DFT results

cubic NiRhSrBaO6 (F-43m, no. 216)
functional: DFT (PBEsol)
elastic constant C44: 85.58 GPa
largest spin moment on one atom: 1.303 μB
Poisson's ratio (Hill average): 0.303
longitudinal speed of sound in a polycrystal: 5.822 km/s
transverse speed of sound in a polycrystal: 3.093 km/s
elastic Debye temperature: 449.9 K

tetragonal AuPt2 (I4/mmm, no. 139)
functional: hybrid DFT (HSE06)
volume: 16 Å³ per atom

orthorhombic In2Fe (Fmmm, no. 69)
functional: SevenNet-l3i5 (machine-learned potential)
remark: not the ground state
shear modulus (Hill average): 21.67 GPa
Young's modulus (Hill average): 58.66 GPa
highest zone-centre vibration of the computed cell: 197.2 cm⁻¹
Poisson's ratio (Hill average): 0.354
longitudinal speed of sound in a polycrystal: 3.443 km/s
transverse speed of sound in a polycrystal: 1.637 km/s

tetragonal ZnRuBaGe2 (I-4m2, no. 119)
functional: PBEsol+DMFT
largest lasting moment of a d shell in the paramagnet: 0.158 μB
largest instantaneous moment of a d shell: 1.475 μB
mass enhancement of the quasiparticles: 1.115

tetragonal Sn2ZrHfSe8 (I-4m2, no. 119)
functional: DFT (r2SCAN)
calculated smallest direct gap: 0.501 eV

rhombohedral InScN2 (R-3m, no. 166), 4 GPa
functional: DFT (PBEsol)
lowest optical phonon at the zone centre (negative if imaginary): 141.5 cm⁻¹
mean lattice thermal conductivity at 300 K: 14.46 W/(m K)
lattice thermal conductivity across the c axis at 300 K: 15.14 W/(m K)
lattice thermal conductivity along the c axis at 300 K: 13.09 W/(m K)
mean lattice thermal conductivity at 300 K with a single isotope of each element: 14.47 W/(m K)

triclinic WMoO6 (P-1, no. 2)
functional: HISS
electron effective mass: 0.54 electron masses

rhombohedral CdMgO2 (R3m, no. 160), 4 GPa
functional: DFT (PBEsol)
volume: 13 Å³ per atom

rutile SnO2 (P4_2/mnm, no. 136), -2.4% (100) biaxial strain
functional: DFT (r2SCAN)
energy relative to the unstrained cell: 12.65 meV/atom
mean in-plane stress, positive in tension: -6.963 GPa

cubic GaRhFeZr (F-43m, no. 216), (001) biaxial strain, ε∥ = +1.5%, ε⊥ = 0
functional: MACE-MPA-0 (machine-learned potential)
remark: without LO-TO splitting
highest zone-center phonon: 186 cm⁻¹

rhombohedral In8PAs5Sb2 (R3m, no. 160)
functional: GFN1-xTB (tight binding)
volume: 29 Å³ per atom

trigonal PtSn2Zr2S10 (P-3m1, no. 164)
functional: DFT (LDA)
remark: doubtful: it includes the strain energy of another functional's geometry
formation energy: -1.0 eV per atom

orthorhombic NiHf2Si2 (Immm, no. 71)
functional: DFT (PBEsol)
density of states within about 0.2 eV of the Fermi level: 0.612 states/eV per atom
shear modulus (Hill average): 111.5 GPa
Young's modulus (Hill average): 275.9 GPa
Poisson's ratio (Hill average): 0.237
longitudinal speed of sound in a polycrystal: 5.607 km/s
transverse speed of sound in a polycrystal: 3.291 km/s

orthorhombic AlGa5N6 (Cmmm, no. 65)
functional: hybrid DFT (HSE06)
elastic Debye temperature: 787.5 K

RbGeSbBr6 (P312), +2% uniaxial strain along [0001]
functional: DFT (PBEsol)
volume: 38 Å³ per atom

ZrAuZn (I4mm)
functional: MS-B86bl
volume: 18 Å³ per atom